When Hf2TiNb2N5 (space group R3m) is calculated with PET-OMat-S (machine-learned potential), the elastic constant C44 is 173.2 GPa, the Poisson's ratio (Hill average) is 0.300, the longitudinal speed of sound in a polycrystal is 6.523 km/s, the transverse speed of sound in a polycrystal is 3.484 km/s and the elastic Debye temperature is 520.2 K.
We ran PET-OMAD-S (machine-learned potential) on Al<sub>2</sub>NP (space group P-4m2) and found that its elastic constant C44 is 77.46 GPa, its Poisson's ratio (Hill average) is 0.274, its Vickers hardness (empirical estimate) is 9.869 GPa, its longitudinal speed of sound in a polycrystal is 8.692 km/s, its transverse speed of sound in a polycrystal is 4.849 km/s and its elastic Debye temperature is 655.0 K.
When ZrSn<sub>3</sub>S<sub>8</sub> (space group R-3m) is calculated with MACE-MPA-0 (machine-learned potential), the elastic constant C44 is 19.72 GPa, the Poisson's ratio (Hill average) is 0.247, the longitudinal speed of sound in a polycrystal is 4.073 km/s, the transverse speed of sound in a polycrystal is 2.361 km/s and the elastic Debye temperature is 269.9 K.
We ran DFT (PBEsol) on PtGe (space group F-43m) (same cell size and shape as SnGe) and found that its elastic constant C44 is 10.05 GPa.
We ran PET-OMat-S (machine-learned potential) on NiPd (space group P-6m2) and found that its elastic constant C44 is 44.86 GPa, its Poisson's ratio (Hill average) is 0.360, its longitudinal speed of sound in a polycrystal is 4.953 km/s, its transverse speed of sound in a polycrystal is 2.317 km/s and its elastic Debye temperature is 327.6 K.
When Au (space group I4/mmm) is calculated with DFT (PBEsol), the elastic constant C44 is 45.01 GPa.
When TaNb<sub>2</sub>TiCo<sub>8</sub> (space group P3m1) is calculated with SevenNet-0 (machine-learned potential), the elastic constant C44 is 34.27 GPa.
We ran PBEsol+D3(BJ) on ordered HgSe<sub>0.5</sub>S<sub>0.5</sub> (space group P-4m2) and found that its elastic constant C44 is 17.45 GPa, its Poisson's ratio (Hill average) is 0.404, its longitudinal speed of sound in a polycrystal is 3.105 km/s, its transverse speed of sound in a polycrystal is 1.246 km/s and its elastic Debye temperature is 141.0 K.
We ran DFT-LDA on TlAlPAs (space group P3m1) and found that its elastic constant C44 is 25.26 GPa, its Poisson's ratio (Hill average) is 0.300, its longitudinal speed of sound in a polycrystal is 4.327 km/s, its transverse speed of sound in a polycrystal is 2.312 km/s and its elastic Debye temperature is 266.1 K.
When SrHfCu<sub>10</sub> (space group P6/mmm) is calculated with SevenNet-l3i5 (machine-learned potential), the elastic constant C44 is 35.63 GPa, the Poisson's ratio (Hill average) is 0.351, the longitudinal speed of sound in a polycrystal is 4.330 km/s, the transverse speed of sound in a polycrystal is 2.073 km/s and the elastic Debye temperature is 282.5 K.
We ran PET-OMat-S (machine-learned potential) on WSi (space group P-6m2) and found that its elastic constant C44 is 172.7 GPa, its Poisson's ratio (Hill average) is 0.339, its longitudinal speed of sound in a polycrystal is 5.186 km/s, its transverse speed of sound in a polycrystal is 2.560 km/s and its elastic Debye temperature is 347.7 K.
When MgZnS2 (space group P4/mmm) is calculated with SevenNet-0 (machine-learned potential), the elastic constant C44 is 46.79 GPa, the Poisson's ratio (Hill average) is 0.289, the longitudinal speed of sound in a polycrystal is 5.802 km/s, the transverse speed of sound in a polycrystal is 3.160 km/s and the elastic Debye temperature is 405.6 K.
When Fe<sub>5</sub>Co<sub>4</sub>Ni (space group P4/mmm) is calculated with EAM (force field), the elastic constant C44 is 123.7 GPa, the Poisson's ratio (Hill average) is 0.340, the longitudinal speed of sound in a polycrystal is 5.558 km/s, the transverse speed of sound in a polycrystal is 2.740 km/s and the elastic Debye temperature is 406.9 K.
When HfPtSi (space group F-43m) is calculated with r2SCAN meta-GGA, the elastic constant C44 is 90.44 GPa.
When NaGe2 (space group P-3m1) is calculated with PET-OMat-S (machine-learned potential), the elastic constant C44 is 7.02 GPa, the Poisson's ratio (Hill average) is 0.316, the longitudinal speed of sound in a polycrystal is 3.454 km/s, the transverse speed of sound in a polycrystal is 1.791 km/s and the elastic Debye temperature is 205.1 K.
When Sr5Ge3H (space group I4/mcm) is calculated with PET-OMAD-S (machine-learned potential), the elastic constant C44 is 24.56 GPa, the Poisson's ratio (Hill average) is 0.237, the longitudinal speed of sound in a polycrystal is 3.715 km/s, the transverse speed of sound in a polycrystal is 2.182 km/s and the elastic Debye temperature is 237.6 K.
When Mg2SnSiO6 (space group R3) is calculated with MACE-MPA-0 (machine-learned potential), the elastic constant C44 is 65.50 GPa, the Poisson's ratio (Hill average) is 0.269, the longitudinal speed of sound in a polycrystal is 7.567 km/s, the transverse speed of sound in a polycrystal is 4.257 km/s and the elastic Debye temperature is 647.0 K.
We ran PET-OMAD-S (machine-learned potential) on TlGaBiI (space group P63mc) and found that its elastic constant C44 is 8.01 GPa.
We ran SevenNet-0 (machine-learned potential) on ordered Mg<sub>0.2</sub>Zn<sub>0.8</sub>S (space group R3m) and found that its elastic constant C44 is 24.29 GPa.
We ran DFT-LDA on CsHgSb (space group P6<sub>3</sub>/mmc) and found that its elastic constant C44 is 11.51 GPa, its Poisson's ratio (Hill average) is 0.278, its longitudinal speed of sound in a polycrystal is 2.638 km/s, its transverse speed of sound in a polycrystal is 1.462 km/s and its elastic Debye temperature is 144.4 K.
When CaZnSn<sub>2</sub>O<sub>6</sub> (space group R3) is calculated with rigid-ion Morse (force field), the elastic constant C44 is 48.69 GPa, the Poisson's ratio (Hill average) is 0.296, the longitudinal speed of sound in a polycrystal is 5.980 km/s, the transverse speed of sound in a polycrystal is 3.220 km/s and the elastic Debye temperature is 464.1 K.
We ran GFN1-xTB (tight binding) on In<sub>6</sub>AlP<sub>4</sub>As<sub>3</sub> (space group R3m) and found that its elastic constant C44 is 15.64 GPa.
We ran PET-OMat-S (machine-learned potential) on NiCu<sub>5</sub>Al<sub>2</sub> (space group R-3m) and found that its elastic constant C44 is 36.56 GPa, its Poisson's ratio (Hill average) is 0.392, its longitudinal speed of sound in a polycrystal is 5.032 km/s, its transverse speed of sound in a polycrystal is 2.120 km/s and its elastic Debye temperature is 310.0 K.
We ran r2SCAN meta-GGA on In<sub>2</sub>Ga<sub>3</sub>AlSb<sub>6</sub> (space group P3m1) and found that its elastic constant C44 is 23.04 GPa, its Poisson's ratio (Hill average) is 0.259, its Vickers hardness (empirical estimate) is 4.228 GPa, its longitudinal speed of sound in a polycrystal is 4.018 km/s, its transverse speed of sound in a polycrystal is 2.291 km/s and its elastic Debye temperature is 241.2 K.